{"compound": "near-interface regular In–O bond, a-SiO2 on a-InGaZnO4", "system": "1.8 Å into the amorphous InGaZnO4 from interface 1, total charge 0, reaction: among the atoms of In-O + HF, a step that breaks In-O, In-O, Zn-O, Zn-F, Zn-O and O-H and forms In-O, In-F, Zn-O, Zn-O and O-H", "method": "HSE06", "remark": "one path at one site in one model; may include a change elsewhere in the stack; not checked against measurements", "formation energy of the initial state from the neutral site and gas-phase HF [eV]": -0.05, "final-state energy, EFS, with the bare neutral site and HF in the gas phase as the energy zero [eV]": -0.19}